Calculated properties

| compound | space group | case | functional | remark | result |
|---|---|---|---|---|---|
| AlZr3 | Pm-3n, cubic | spin-orbit: if heavy | isotropic Eliashberg theory in r²SCAN | - | superconducting temperature by isotropic Eliashberg theory in r2SCAN, with any correction for spin-orbit coupling 4.8 K |
| AlNb4Ti | P4/mmm, tetragonal | spin-orbit: if heavy | isotropic Eliashberg theory in r²SCAN | - | superconducting temperature by isotropic Eliashberg theory in r2SCAN, with any correction for spin-orbit coupling 9.1 K |
| Tc2MoSi | P4/mmm, tetragonal | spin-orbit: if heavy | isotropic Eliashberg theory in r²SCAN | - | superconducting temperature by isotropic Eliashberg theory in r2SCAN, with any correction for spin-orbit coupling 7.7 K |
| ZrHf | R-3m, rhombohedral | spin-orbit: if heavy | Eliashberg theory (on r²SCAN's linear response, with PBEsol's spin-orbit correction) | - | superconducting temperature by isotropic Eliashberg theory in r2SCAN, with any correction for spin-orbit coupling 10.4 K; superconducting temperature by anisotropic Eliashberg theory in r2SCAN, with any correction for spin-orbit coupling 10.6 K; electron-phonon coupling λ 1.18; logarithmic mean energy of the phonons that couple 11.3 meV; Sommerfeld coefficient γ in r2SCAN, with any correction for spin-orbit coupling 14.92 mJ/(mol K²); London penetration depth without defects in r2SCAN, with any correction for spin-orbit coupling 51 nm |
| CoNi4Zn2Si8 | C2/m | spin-orbit: if heavy | isotropic Eliashberg theory in r²SCAN | - | superconducting temperature by isotropic Eliashberg theory in r2SCAN, with any correction for spin-orbit coupling 0.5 K |
| MoTi3C4 | Cmmm, orthorhombic | spin-orbit: if heavy | isotropic Eliashberg theory in r²SCAN | - | superconducting temperature by isotropic Eliashberg theory in r2SCAN, with any correction for spin-orbit coupling 9.2 K |
| InLa2H | P4/nmm, tetragonal | spin-orbit: if heavy | isotropic Eliashberg theory in r²SCAN | relaxed again to a volume 9% larger than its try's | superconducting temperature by isotropic Eliashberg theory in r2SCAN, with any correction for spin-orbit coupling 0.0 K |
| MgY3O | Pm-3m, cubic | - | isotropic Eliashberg theory in r²SCAN | - | superconducting temperature by isotropic Eliashberg theory in r2SCAN, with any correction for spin-orbit coupling 0.0 K |